Q: What does HSE06 on r²SCAN+rVV10 geometries give for O-deficient, Y-doped monoclinic ZrO$_{2}$ (P21/c), 6.25% of cation sites holding Y and 1.56% of O sites empty for charge neutrality (clamped to the polar phase's (001) plane at 0% biaxial strain, in its own lowest orientation, one quasi-random Zr30Y2O63 cell) (remark: not checked against measurements)?
A: The energy relative to the polar Pca21 film is -43.9 meV per formula unit.

Task: estimate the optB88-vdW//rev-vdW-DF2 result for SiBrI adsorbed on the Si-terminated NbSi$_{2}$(10$\bar{1}$2) surface (remark: the same calculation in rev-vdW-DF2 missed its lab check; some starts fell apart, so it may be short-lived).
Answer: formation energy (against HBr(g), SiH4(g), HI(g) and H2(g)) -2.37 eV

Q: What does rev-vdW-DF2 give for substitutional H at the Mo site 1.1 Å below the Si-terminated (112) surface of tetragonal MoSi$_{2}$ (H sits at the side of the vacancy, whose formation is included) (remark: this method missed its lab check on pure metals; metastable, as the impurity lies lower away from the site)?
A: The substitution energy (H taken from gaseous ½ H2, Mo returned to solid Mo) is 2.98 eV and the segregation energy (from the like site 5.0 Å deep, negative if this site is favored) is -0.87 eV.

Task: estimate the r²SCAN + T-matrix and Boltzmann transport result for Mo on Al's site in wurtzite AlN in P63mc (charge +1, 2 unpaired electrons, no free-carrier scattering, 1e20 defects/cm³, averaged over directions) (remark: this method missed its lab check on dopants that give free carriers; the defect's scattering is probably a little low; leaves out scattering by the defect's spin or reorientation).
Answer: reduction of the lattice thermal conductivity at 300 K 61 % and added thermal resistivity at 300 K 4.6 m K/kW